PBE predicts that the ordered Hf0.5Zr0.5O2 (100) surface (P21, No. 4) (5.0 Å film) has an electron affinity of 3.94 eV.

r2SCAN+D3(BJ)-ATM predicts that the Nb2Se3 (010) surface (P21/m, No. 11) (3.4 Å film) has an electron affinity of 4.67 eV.